Relaxed structures from a DFT study of Si on Ge's site at the Lomer edge dislocation in Ge (Fd-3m)

They can include metastable forms and reference structures, such as a clean host or a free molecule. Learned potentials proposed many of the starting structures, and made any amorphous part.

The defect in the dipole's cell (Ge559Si, charge -2), relaxed in r2SCAN:
560
Lattice="19.962 -20.1924 -2.0262 19.9653 20.1924 1.9898 0 0 16.0607" pbc="T T T"
Ge 20.043 -18.033 -0.019
Ge 22.151 -16.587 -0.021
Ge 18.162 -16.547 -0.017
Ge 20.495 -12.269 -0.018
Ge 24.51 -12.271 -0.023
Ge 16.587 -12.211 -0.015
Ge 12.657 -12.084 -0.012
Ge 10.643 -10.761 -0.011
Ge 14.663 -10.762 -0.014
Ge 18.562 -10.793 -0.016
Ge 22.508 -10.822 -0.02
Ge 26.577 -10.846 -0.025
Ge 8.648 -6.767 -0.009
Ge 12.648 -6.765 -0.012
Ge 16.529 -6.602 -0.015
Ge 20.408 -6.494 -0.018
Ge 24.437 -6.456 -0.023
Ge 28.559 -6.308 -0.027
Ge 32.653 -6.304 -0.032
Ge 10.648 -5.47 -0.01
Ge 6.782 -5.259 -0.008
Ge 14.515 -5.258 -0.013
Ge 18.371 -5.057 -0.016
Ge 22.35 -5.035 -0.02
Ge 26.405 -4.955 -0.023
Ge 34.81 -4.951 -0.034
Ge 30.606 -4.771 -0.029
Ge 9.405 -1.304 -0.009
Ge 11.899 -1.303 -0.011
Ge 5.636 -0.818 -0.005
Ge 15.667 -0.819 -0.015
Ge 1.604 -0.744 -0.002
Ge 19.691 -0.748 -0.019
Ge 23.718 -0.696 -0.019
Ge 37.495 -0.691 -0.038
Ge 27.824 -0.552 -0.025
Ge 33.385 -0.541 -0.027
Ge 19.683 -19.44 1.989
Ge 22.34 -15.154 1.987
Ge 18.358 -15.131 1.99
Ge 20.397 -13.697 1.988
Ge 24.432 -13.736 1.984
Ge 16.513 -13.588 1.989
Ge 10.646 -9.422 1.997
Ge 14.666 -9.42 1.994
Ge 18.566 -9.396 1.991
Ge 22.51 -9.37 1.988
Ge 26.578 -9.345 1.982
Ge 30.607 -9.332 1.979
Ge 8.631 -8.099 1.999
Ge 12.66 -8.098 1.995
Ge 16.593 -7.975 1.993
Ge 20.5 -7.921 1.99
Ge 24.512 -7.92 1.985
Ge 28.587 -7.822 1.981
Ge 10.651 -4.167 1.997
Ge 6.872 -3.896 1.999
Ge 14.433 -3.894 1.995
Ge 18.19 -3.64 1.991
Ge 22.164 -3.605 1.987
Ge 26.265 -3.496 1.984
Ge 34.947 -3.49 1.974
Ge 30.605 -3.236 1.978
Ge 8.877 -2.593 1.998
Ge 12.425 -2.594 1.996
Ge 5.188 -2.215 2.002
Ge 16.117 -2.214 1.993
Ge 20.066 -2.15 1.989
Ge 24.074 -2.108 1.988
Ge 37.144 -2.107 1.97
Ge 28.235 -1.967 1.982
Ge 32.976 -1.965 1.975
Ge 8.278 1.975 2.001
Ge 13.023 1.975 1.994
Ge 4.106 2.116 2.006
Ge 17.183 2.116 1.988
Ge 21.191 2.158 1.987
Ge 25.142 2.223 1.983
Ge 36.05 2.225 1.975
Ge 28.829 2.606 1.98
Si 32.355 2.614 1.979
Ge 10.65 3.246 1.998
Ge 6.304 3.499 2.002
Ge 14.991 3.505 1.992
Ge 19.092 3.613 1.989
Ge 23.068 3.648 1.985
Ge 26.823 3.907 1.981
Ge 34.337 3.88 1.976
Ge 30.621 4.164 1.979
Ge 8.626 7.828 2
Ge 12.667 7.831 1.995
Ge 16.741 7.928 1.991
Ge 20.753 7.929 1.986
Ge 24.661 7.984 1.983
Ge 28.594 8.107 1.981
Ge 10.646 9.341 1.997
Ge 14.675 9.353 1.994
Ge 18.743 9.378 1.988
Ge 22.687 9.404 1.984
Ge 26.587 9.429 1.982
Ge 24.734 13.59 1.983
Ge 16.82 13.745 1.991
Ge 20.854 13.704 1.987
Ge 22.893 15.138 1.985
Ge 18.912 15.162 1.989
Ge 20.052 -18.034 3.996
Ge 22.156 -16.587 3.994
Ge 18.173 -16.548 3.998
Ge 20.495 -12.269 3.997
Ge 24.51 -12.271 3.992
Ge 16.585 -12.214 3.997
Ge 12.657 -12.085 4.003
Ge 10.643 -10.761 4.005
Ge 14.663 -10.763 4.001
Ge 18.561 -10.795 3.997
Ge 22.507 -10.822 3.995
Ge 26.577 -10.846 3.99
Ge 8.648 -6.767 4.007
Ge 12.648 -6.765 4.003
Ge 16.529 -6.602 4.001
Ge 20.408 -6.494 3.997
Ge 24.437 -6.456 3.992
Ge 28.559 -6.308 3.988
Ge 32.653 -6.304 3.984
Ge 10.648 -5.47 4.005
Ge 6.782 -5.259 4.007
Ge 14.515 -5.258 4.002
Ge 18.372 -5.056 3.999
Ge 22.35 -5.035 3.995
Ge 26.405 -4.955 3.992
Ge 34.81 -4.951 3.981
Ge 30.606 -4.771 3.986
Ge 9.405 -1.304 4.006
Ge 11.899 -1.303 4.004
Ge 5.636 -0.818 4.01
Ge 15.667 -0.819 4
Ge 1.604 -0.744 4.013
Ge 19.691 -0.748 3.996
Ge 23.718 -0.696 3.995
Ge 37.495 -0.691 3.977
Ge 27.824 -0.552 3.988
Ge 33.385 -0.541 3.978
Ge 7.867 0.56 4.008
Ge 13.437 0.562 4.002
Ge 3.759 0.699 4.013
Ge 17.54 0.705 3.996
Ge 21.567 0.757 3.995
Ge 25.592 0.827 3.991
Ge 35.619 0.826 3.981
Ge 29.363 1.315 3.982
Ge 31.861 1.338 3.952
Ge 10.648 4.78 4.005
Ge 6.442 4.961 4.01
Ge 14.85 4.964 3.999
Ge 18.905 5.043 3.996
Ge 22.883 5.065 3.992
Ge 26.738 5.268 3.99
Ge 34.464 5.259 3.977
Ge 30.609 5.476 3.983
Ge 8.6 6.313 4.008
Ge 12.695 6.317 4.003
Ge 16.817 6.465 3.999
Ge 20.846 6.502 3.994
Ge 24.725 6.612 3.991
Ge 28.607 6.771 3.986
Ge 32.605 6.775 3.985
Ge 18.745 10.83 3.996
Ge 22.69 10.8 3.992
Ge 26.591 10.77 3.99
Ge 14.676 10.854 4.002
Ge 24.665 12.217 3.991
Ge 16.742 12.28 3.999
Ge 20.757 12.277 3.994
Ge 12.665 12.373 4.003
Ge 19.097 16.595 3.997
Ge 23.08 16.555 3.993
Ge 21.201 18.042 3.995
Ge 19.684 -19.44 6.004
Ge 22.341 -15.154 6.002
Ge 18.36 -15.13 6.006
Ge 20.399 -13.696 6.004
Ge 24.433 -13.736 6
Ge 16.519 -13.582 6.008
Ge 10.646 -9.423 6.012
Ge 14.666 -9.421 6.008
Ge 18.565 -9.397 6.005
Ge 22.51 -9.37 6.003
Ge 26.578 -9.345 5.997
Ge 30.607 -9.332 5.994
Ge 8.631 -8.1 6.014
Ge 12.66 -8.098 6.01
Ge 16.593 -7.976 6.008
Ge 20.499 -7.922 6.005
Ge 24.512 -7.92 6
Ge 28.587 -7.822 5.996
Ge 10.65 -4.167 6.013
Ge 6.871 -3.896 6.014
Ge 14.433 -3.895 6.01
Ge 18.189 -3.64 6.006
Ge 22.164 -3.605 6.002
Ge 26.264 -3.496 5.998
Ge 34.944 -3.486 5.986
Ge 30.603 -3.235 5.993
Ge 8.877 -2.593 6.013
Ge 12.425 -2.594 6.012
Ge 5.188 -2.215 6.017
Ge 16.117 -2.214 6.008
Ge 20.066 -2.15 6.004
Ge 24.073 -2.108 6.004
Ge 37.143 -2.106 5.984
Ge 28.233 -1.965 5.996
Ge 32.971 -1.958 5.986
Ge 8.279 1.975 6.016
Ge 13.023 1.975 6.01
Ge 4.109 2.115 6.021
Ge 17.182 2.116 6.003
Ge 21.19 2.158 6.002
Ge 25.139 2.222 5.998
Ge 36.064 2.224 5.989
Ge 28.832 2.602 5.993
Ge 32.378 2.602 5.984
Ge 10.651 3.245 6.013
Ge 6.306 3.499 6.017
Ge 14.991 3.505 6.007
Ge 19.091 3.613 6.004
Ge 23.066 3.648 6
Ge 26.823 3.902 5.996
Ge 34.381 3.906 5.991
Ge 30.605 4.177 5.993
Ge 8.626 7.828 6.015
Ge 12.667 7.831 6.01
Ge 16.741 7.928 6.006
Ge 20.754 7.929 6.001
Ge 24.661 7.984 5.999
Ge 28.596 8.104 5.995
Ge 10.646 9.341 6.012
Ge 14.675 9.353 6.009
Ge 18.743 9.378 6.003
Ge 22.687 9.404 6
Ge 26.589 9.427 5.997
Ge 24.734 13.59 5.998
Ge 16.82 13.745 6.007
Ge 20.854 13.704 6.002
Ge 22.893 15.138 6
Ge 18.912 15.162 6.004
Ge 20.052 -18.034 8.011
Ge 22.157 -16.587 8.009
Ge 18.174 -16.547 8.013
Ge 20.496 -12.268 8.012
Ge 24.511 -12.271 8.008
Ge 16.589 -12.209 8.016
Ge 12.658 -12.084 8.018
Ge 10.643 -10.761 8.02
Ge 14.664 -10.762 8.016
Ge 18.564 -10.792 8.014
Ge 22.508 -10.822 8.01
Ge 26.578 -10.845 8.005
Ge 8.648 -6.767 8.022
Ge 12.649 -6.765 8.018
Ge 16.529 -6.603 8.016
Ge 20.407 -6.495 8.012
Ge 24.437 -6.456 8.007
Ge 28.558 -6.308 8.003
Ge 32.653 -6.304 7.998
Ge 10.648 -5.47 8.02
Ge 6.782 -5.259 8.022
Ge 14.515 -5.259 8.017
Ge 18.371 -5.057 8.014
Ge 22.349 -5.036 8.01
Ge 26.404 -4.955 8.007
Ge 34.808 -4.948 7.994
Ge 30.605 -4.77 8.001
Ge 9.405 -1.304 8.021
Ge 11.899 -1.303 8.019
Ge 5.636 -0.818 8.025
Ge 15.667 -0.819 8.015
Ge 1.605 -0.744 8.028
Ge 19.69 -0.748 8.011
Ge 23.715 -0.696 8.011
Ge 37.493 -0.69 7.992
Ge 27.818 -0.553 8.004
Ge 33.387 -0.55 7.998
Ge 7.867 0.56 8.023
Ge 13.437 0.562 8.018
Ge 3.76 0.699 8.029
Ge 17.54 0.705 8.011
Ge 21.565 0.757 8.01
Ge 25.588 0.827 8.006
Ge 35.618 0.828 7.996
Ge 29.356 1.312 8.001
Ge 31.85 1.314 7.996
Ge 10.648 4.78 8.02
Ge 6.443 4.961 8.026
Ge 14.85 4.964 8.015
Ge 18.905 5.043 8.011
Ge 22.883 5.065 8.007
Ge 26.74 5.266 8.004
Ge 34.471 5.268 8
Ge 30.607 5.478 8.002
Ge 8.6 6.313 8.023
Ge 12.695 6.317 8.018
Ge 16.817 6.465 8.014
Ge 20.846 6.502 8.009
Ge 24.726 6.61 8.006
Ge 28.606 6.773 8.004
Ge 32.606 6.776 8.001
Ge 18.745 10.83 8.011
Ge 22.69 10.8 8.008
Ge 26.591 10.769 8.005
Ge 14.676 10.854 8.017
Ge 24.665 12.217 8.006
Ge 16.742 12.28 8.014
Ge 20.757 12.277 8.009
Ge 12.665 12.373 8.018
Ge 19.096 16.596 8.012
Ge 23.079 16.555 8.009
Ge 21.201 18.042 8.01
Ge 19.684 -19.44 10.019
Ge 22.341 -15.154 10.017
Ge 18.36 -15.13 10.021
Ge 20.399 -13.696 10.019
Ge 24.433 -13.736 10.015
Ge 16.519 -13.582 10.024
Ge 10.646 -9.423 10.027
Ge 14.666 -9.42 10.024
Ge 18.565 -9.397 10.023
Ge 22.51 -9.37 10.018
Ge 26.578 -9.344 10.013
Ge 30.607 -9.332 10.009
Ge 8.631 -8.1 10.029
Ge 12.66 -8.098 10.026
Ge 16.593 -7.975 10.023
Ge 20.499 -7.922 10.021
Ge 24.512 -7.919 10.016
Ge 28.587 -7.822 10.011
Ge 10.65 -4.167 10.028
Ge 6.871 -3.896 10.029
Ge 14.433 -3.895 10.025
Ge 18.189 -3.64 10.021
Ge 22.163 -3.606 10.017
Ge 26.264 -3.497 10.014
Ge 34.946 -3.489 10.004
Ge 30.603 -3.236 10.009
Ge 8.876 -2.593 10.028
Ge 12.425 -2.594 10.027
Ge 5.188 -2.215 10.032
Ge 16.117 -2.214 10.023
Ge 20.066 -2.15 10.019
Ge 24.072 -2.108 10.019
Ge 37.143 -2.106 10
Ge 28.232 -1.966 10.012
Ge 32.973 -1.965 10.005
Ge 8.279 1.975 10.031
Ge 13.023 1.975 10.025
Ge 4.11 2.115 10.037
Ge 17.182 2.116 10.018
Ge 21.189 2.158 10.017
Ge 25.138 2.222 10.013
Ge 36.065 2.224 10.005
Ge 28.83 2.602 10.01
Ge 32.377 2.601 10.009
Ge 10.651 3.246 10.028
Ge 6.306 3.499 10.033
Ge 14.991 3.505 10.023
Ge 19.091 3.613 10.019
Ge 23.065 3.648 10.015
Ge 26.822 3.903 10.012
Ge 34.382 3.905 10.007
Ge 30.604 4.175 10.009
Ge 8.626 7.828 10.03
Ge 12.667 7.831 10.025
Ge 16.741 7.928 10.021
Ge 20.753 7.929 10.016
Ge 24.661 7.983 10.014
Ge 28.594 8.106 10.012
Ge 10.647 9.341 10.028
Ge 14.676 9.354 10.024
Ge 18.743 9.379 10.019
Ge 22.688 9.403 10.015
Ge 26.588 9.428 10.013
Ge 24.735 13.589 10.013
Ge 16.818 13.747 10.021
Ge 20.854 13.704 10.017
Ge 22.893 15.137 10.015
Ge 18.911 15.163 10.019
Ge 20.052 -18.034 12.026
Ge 22.156 -16.587 12.024
Ge 18.173 -16.548 12.028
Ge 20.495 -12.269 12.028
Ge 24.51 -12.271 12.023
Ge 16.585 -12.214 12.034
Ge 12.657 -12.084 12.033
Ge 10.643 -10.761 12.035
Ge 14.663 -10.763 12.032
Ge 18.561 -10.795 12.031
Ge 22.507 -10.822 12.026
Ge 26.577 -10.845 12.02
Ge 8.648 -6.767 12.037
Ge 12.648 -6.765 12.033
Ge 16.529 -6.602 12.031
Ge 20.408 -6.494 12.028
Ge 24.437 -6.456 12.023
Ge 28.559 -6.308 12.019
Ge 32.653 -6.304 12.014
Ge 10.647 -5.47 12.035
Ge 6.782 -5.259 12.037
Ge 14.515 -5.258 12.033
Ge 18.371 -5.056 12.03
Ge 22.35 -5.035 12.026
Ge 26.404 -4.955 12.022
Ge 34.808 -4.948 12.013
Ge 30.605 -4.77 12.017
Ge 9.404 -1.304 12.036
Ge 11.899 -1.303 12.034
Ge 5.636 -0.818 12.04
Ge 15.667 -0.819 12.03
Ge 1.605 -0.744 12.043
Ge 19.69 -0.749 12.027
Ge 23.715 -0.696 12.026
Ge 37.494 -0.69 12.008
Ge 27.818 -0.553 12.02
Ge 33.387 -0.55 12.013
Ge 7.867 0.56 12.038
Ge 13.437 0.562 12.033
Ge 3.76 0.699 12.044
Ge 17.54 0.705 12.026
Ge 21.565 0.757 12.025
Ge 25.588 0.827 12.022
Ge 35.618 0.828 12.012
Ge 29.355 1.312 12.019
Ge 31.85 1.314 12.022
Ge 10.649 4.78 12.036
Ge 6.443 4.961 12.041
Ge 14.85 4.964 12.03
Ge 18.905 5.043 12.026
Ge 22.883 5.065 12.022
Ge 26.74 5.266 12.02
Ge 34.471 5.268 12.014
Ge 30.607 5.478 12.016
Ge 8.6 6.313 12.038
Ge 12.695 6.317 12.033
Ge 16.817 6.465 12.029
Ge 20.846 6.502 12.024
Ge 24.726 6.61 12.021
Ge 28.606 6.773 12.019
Ge 32.606 6.776 12.015
Ge 18.744 10.831 12.026
Ge 22.69 10.8 12.022
Ge 26.591 10.769 12.021
Ge 14.675 10.855 12.032
Ge 24.665 12.217 12.021
Ge 16.741 12.282 12.029
Ge 20.757 12.277 12.024
Ge 12.665 12.374 12.033
Ge 19.096 16.596 12.028
Ge 23.079 16.555 12.024
Ge 21.201 18.042 12.025
Ge 19.683 -19.44 14.034
Ge 22.34 -15.154 14.033
Ge 18.358 -15.131 14.037
Ge 20.397 -13.697 14.035
Ge 24.432 -13.736 14.03
Ge 16.513 -13.588 14.043
Ge 10.646 -9.422 14.043
Ge 14.666 -9.42 14.039
Ge 18.566 -9.396 14.037
Ge 22.51 -9.37 14.033
Ge 26.578 -9.345 14.028
Ge 30.607 -9.332 14.024
Ge 8.631 -8.099 14.045
Ge 12.66 -8.098 14.041
Ge 16.593 -7.975 14.038
Ge 20.5 -7.921 14.036
Ge 24.512 -7.919 14.031
Ge 28.587 -7.822 14.026
Ge 10.65 -4.167 14.043
Ge 6.871 -3.896 14.045
Ge 14.433 -3.894 14.04
Ge 18.189 -3.64 14.037
Ge 22.164 -3.605 14.033
Ge 26.264 -3.496 14.03
Ge 34.944 -3.486 14.022
Ge 30.603 -3.235 14.025
Ge 8.876 -2.593 14.044
Ge 12.425 -2.594 14.042
Ge 5.188 -2.215 14.047
Ge 16.117 -2.214 14.039
Ge 20.066 -2.15 14.035
Ge 24.073 -2.108 14.034
Ge 37.143 -2.106 14.015
Ge 28.233 -1.965 14.028
Ge 32.971 -1.958 14.024
Ge 8.279 1.975 14.046
Ge 13.023 1.975 14.04
Ge 17.182 2.116 14.033
Ge 21.19 2.158 14.032
Ge 25.139 2.222 14.029
Ge 36.064 2.224 14.021
Ge 28.832 2.602 14.028
Ge 32.378 2.602 14.033
Ge 10.651 3.245 14.043
Ge 6.306 3.499 14.048
Ge 14.991 3.505 14.038
Ge 19.091 3.613 14.035
Ge 23.066 3.648 14.031
Ge 26.823 3.902 14.028
Ge 34.382 3.906 14.023
Ge 30.605 4.177 14.025
Ge 8.626 7.828 14.045
Ge 12.667 7.831 14.041
Ge 16.741 7.928 14.036
Ge 20.753 7.929 14.031
Ge 24.661 7.984 14.028
Ge 28.596 8.104 14.028
Ge 10.646 9.341 14.043
Ge 14.675 9.354 14.039
Ge 18.743 9.378 14.033
Ge 22.687 9.404 14.03
Ge 26.589 9.427 14.029
Ge 24.734 13.59 14.029
Ge 16.818 13.747 14.038
Ge 20.854 13.704 14.033
Ge 22.893 15.138 14.03
Ge 18.911 15.163 14.034
Ge 4.109 2.115 14.052
Ge 13.437 0.562 16.048
Ge 17.541 0.705 16.041
Ge 21.567 0.757 16.04
Ge 25.592 0.827 16.037
Ge 35.619 0.826 16.027
Ge 29.363 1.315 16.038
Ge 14.85 4.964 16.045
Ge 18.905 5.043 16.041
Ge 22.883 5.065 16.038
Ge 26.738 5.268 16.034
Ge 34.464 5.259 16.037
Ge 30.608 5.476 16.035
Ge 12.695 6.317 16.048
Ge 16.817 6.465 16.044
Ge 20.846 6.502 16.04
Ge 24.724 6.612 16.036
Ge 28.607 6.771 16.037
Ge 32.605 6.776 16.03
Ge 18.745 10.83 16.042
Ge 22.69 10.8 16.038
Ge 26.591 10.77 16.035
Ge 14.676 10.854 16.047
Ge 24.665 12.217 16.036
Ge 16.742 12.28 16.044
Ge 20.757 12.277 16.039
Ge 12.665 12.373 16.048
Ge 19.096 16.596 16.043
Ge 23.079 16.555 16.039
Ge 21.201 18.042 16.041
Ge 7.867 0.56 16.053
Ge 3.759 0.699 16.059
Ge 31.861 1.338 16.065
Ge 10.648 4.78 16.051
Ge 6.442 4.96 16.056
Ge 8.6 6.313 16.053
